Calculated properties

r2SCAN with HSE06 band edges run on bismuth titanate in Pc, No. 7, substitutional nitrogen on the oxygen site (N_{O}), Wyckoff position 2a at (0.36, 0.48, 1.0), chemical potentials most favourable to the defect finished: formation energy with Fermi level in mid gap = 2.74 eV
HSE run on Cu₂CdSiTe₂Se₂(111) surface in Fmm2, No. 42, top layer a half-occupied layer of Cd, then Te, from the bulk band edges finished: electron affinity = 3.63 eV
r2SCAN+rVV10 with HSE06 band edges run on La₃ZnGaSe₇ in P6₃, No. 173, substitutional aluminum on the zinc site (Al_{Zn}), at the chemical potential limit most favorable to the defect finished: formation energy with Fermi level at valence band top (charge +1) = -0.29 eV, formation energy with Fermi level at valence band top (charge 0) = 0.92 eV, formation energy with Fermi level at valence band top (charge -1) = 2.61 eV
r²SCAN run on tetragonal potassium bifluoride(101) surface, top layer a half-occupied layer of K, then F, from the bulk band edges finished: electron affinity = -0.35 eV